Computed values

r2SCAN meta-GGA run on amorphous-phase InGaZnO₄, In atom (bonded to 6 O; 3.74 Å from the defect) at interstitial H (charge -1; as H on metal; nearest metals Zn at 1.8 Å, In at 1.8 Å, In at 2.6 Å, In at 3.2 Å and Ga at 3.3 Å) (remark: not checked against measurements; a learned potential made the glass; usually not the lowest form at this charge; includes a lasting rearrangement of the glass; without the cell's charged background, about 0.2 eV higher per unit of positive charge; with the core hole its sign may differ) finished: initial-state In 1s binding energy relative to the average for indium in the defect-free film = -0.61 eV, ΔEB(In 1s, initial state) with respect to the same site in the defect-free cell = -0.05 eV